Computed values

[r2SCAN+rVV10] hydrogen-passivated germanium (110) surface, reaction SnCl4(g) + H* → SnCl3* + HCl(g) (exchange with a surface group; the two bonds swap partners) at a surface Ge atom, lateral cell area of 1.36 nm²: length of the new Sn-Ge bond in the product = 2.65 Å
[HSE06 on r2SCAN geometries] silicon carbide (P6_3mc, hexagonal), V_Si at the C-core 30° Shockley partial dislocation on the basal plane, 4H polytype, Burgers vector 1/3⟨1-100⟩, line along ⟨11-20⟩, glide plane (0001), core structure: glide set, with its core atoms paired along the line, one defect per 12.3 Å of line (remark: not checked against measurements; a neighbour fills the vacancy at the core or in the bulk): transition level above the bulk valence band (-1/-2, in the bulk) = 2.41 eV, transition level above the bulk valence band (-2/-3, in the bulk) = 2.68 eV
[rev-vdW-DF2] conversion of MoO2F2(g) + 3/2 HCHO(g) to Mo(s) + 3/2 CO2(g) + 1/2 H2O(g) + 2 HF(g) (remark: this method missed its lab check, putting depositions too far uphill): electronic reaction energy = -0.10 eV, reaction free energy with each gas at 1 bar (200 °C) = -0.80 eV, reaction free energy with each gas at 1 bar (300 °C) = -0.96 eV, reaction free energy with each gas at 1 bar (400 °C) = -1.12 eV
[r2SCAN+rVV10//rev-vdW-DF2] CCHCHCCHC/Rh(111) (remark: the same calculation in rev-vdW-DF2 missed its lab check; the slab's lower magnetic state isn't used): formation energy (against CH4(g) and H2(g)) = 6.71 eV
[HSE] monoclinic ZrO2, space group P21/c, with Al on 12.5% and Mo on 6.25% of cation sites, zero pressure, one Zr26Al4Mo2O64 SQS (remark: the monoclinic phase is strongly distorted): mean static permittivity (at fixed strain) = 22.7, lowest principal static permittivity (at fixed strain) = 16.8, middle principal static permittivity (at fixed strain) = 23.2, highest principal static permittivity (at fixed strain) = 28.0
[HSE] Si3N4 on Si(001), Si atom (bonded to 3 N at 1.69 to 1.97 Å and 1 Si at 2.32 Å; at the interface) in a stack (remark: one small model of the interface): intrinsic-atomic-orbital (IAO) charge of Si (ground state) = 1.08 e
[r2SCAN+rVV10] Si(100)-(2×1), with one H on each dimer atom, etch step (*Si)2(*SiH)SnF + HF(g) → (*Si)2SnF2 + *SiH2 (HF breaking the Sn-Si dimer bond; Sn in place of the reacting Si atom), 1.18 nm² cell (remark: not checked against measurements): adsorption energy before reaction (negative if bound) = -0.64 eV, reaction energy (from the separated reactants to the product) = -0.58 eV
[ωB97M-V//r2SCAN+rVV10] bulk HfF4 (C2/c), etch reaction HfF4(s) + PMe3(g) → HfF4(PMe3)(g) (remark: only r2SCAN+rVV10 has a lab check's verdict): overall reaction energy per atom removed = 1.84 eV
[LDA on r2SCAN+rVV10 geometries] free-standing (01-11) film of 6 cation layers cut from hexagonal (P-3m1) La2O3, 1 H2O adsorbed per side per 55 Å², (2×1) surface unit cell, indices of the 3.9 × 3.9 × 6.1 Å bulk cell (remark: not checked against measurements): energy relative to the bulk hexagonal (P-3m1) phase and free H2O at 0 K = 84.1 meV per cation
[r2SCAN+rVV10] (Be, Ta) co-doped rutile TiO2 with 1 Be and 2 Ta on Ti sites in 8 formula units, minimum-energy configuration among those examined, no residual stress, sp. gr. Cm (remark: not checked against measurements; the rutile cell is partly reconstructed): largest displacement of O from its ideal site = 0.28 Å
[HISS] nitrogen substituting for oxygen in amorphous indium gallium zinc oxide (In:Ga:Zn = 5:1:3), Fermi level at the CB minimum, reservoirs ½N2 and ½O2 (remark: a learned potential made the glass; not checked against measurements, and a related check on crystals missed; a single hole may be bound too weakly): standard deviation over sites of the formation energy (charge 0) = 0.30 eV
[r2SCAN+rVV10] hydroxylated α-cristobalite SiO2(101) (single silanols, 4.9 OH/nm²), N atom (in C7H13N2Zr; bonded to 2 C and Zr) of the adsorbed product of the step O-Zr(C5H5)(NMe2)2* + NH3 → O-Zr(C5H5)(NH2)(NMe2)* + HNMe2 (earlier: ZrCp(NMe2)3 binds at O-H and loses NMe2 as HNMe2), adsorbate coverage of 0.61 per nm² (remark: the product may have lower forms): shortest bond length N-C = 1.44 Å, longest bond length N-C = 1.46 Å, bond length N-Zr = 2.03 Å, height above the adsorbate-free surface's top heavy atom = 2.6 Å